Computed values

Q: What does r2SCAN+rVV10 give for an isolated Ag adatom on fully H-terminated diamond(111), one H per top C atom?
A: The closest H separation at the diffusion saddle point (lowest-barrier hop) is 2.30 Å, the height h at the TS of the most favorable hop, above the top atom of the clean surface is 1.94 Å, the Bader charge at the saddle point of the lowest-barrier hop is -0.03 e and the magnitude of the adatom's Hirshfeld magnetic moment (spin only) at the easiest hop's transition state is 0.80 μ_B.

Q: What does r2SCAN+rVV10 give for an isolated Sb adatom on H-terminated 4H-SiC(0001) (one H per topmost Si)?
A: The closest H separation at the diffusion saddle point (lowest-barrier hop) is 1.94 Å, the height h at the TS of the most favorable hop, above the top atom of the clean surface is 1.79 Å, the Bader charge at the saddle point of the lowest-barrier hop is 0.04 e and the magnitude of the adatom's Hirshfeld magnetic moment (spin only) at the easiest hop's transition state is 0.94 μ_B.